DFT results

According to hybrid DFT (HSE06), In4 Ir2 Y3 (space group P-6) has a density of states within about 0.4 eV of the Fermi level of 0.454 states/eV per atom, a shear modulus (Hill average) of 39.28 GPa, a Young's modulus (Hill average) of 103.3 GPa, an elastic constant C11 of 144.4 GPa, an elastic constant C12 of 54.54 GPa and an elastic constant C13 of 83.82 GPa.
According to hybrid DFT (HSE06), MgLaPd2 (space group R-3m) has a density of states within about 0.4 eV of the Fermi level of 0.387 states/eV per atom.